Computed values

When Al_Sn–In_Sn in cassiterite (SnO2) (charge -1, spin 1/2, about Cs symmetry, nucleus: Sn with 6 O at 2.06 to 2.10 Å, 3.56 Å from the atom with the most spin) is calculated with PBEsol on HSE06 geometries (remark: the isotropic part lacks core polarization), the Fermi contact term of the ¹¹⁹Sn hyperfine interaction is 45.4 MHz and the axial component b of the tin-119 hyperfine tensor (A∥ = A_iso + 2b) is -0.34 MHz.